Computed values

At the rev-vdW-DF2//r²SCAN+rVV10 level, the reaction O-[C5H13O2Si]* + Hf(OtBu)4 → O-Hf(OtBu)3* + [C5H13O2Si]OtBu (Hf(OtBu)4 = tetrakis(tert-butoxo)hafnium) at a full inhibitor layer of trimethoxy(propyl)silane (bound by Si(nPr)(OMe)3 + H* → SiC5H13O2* + CH4O; 2.8 per nm²) on amorphous SiO2 with 4.1 OH/nm² (slab cell with a surface area of 1.45 nm²) (remark: not checked against measurements; from a constrained structure, not a true saddle; one patch of a glass that a learned potential made; the slab has a lower form) shows a ΔE‡ relative to the separated reactants of 4.79 eV and an E_TS − E_IS, with the adsorbed state as initial state (IS) of 5.57 eV.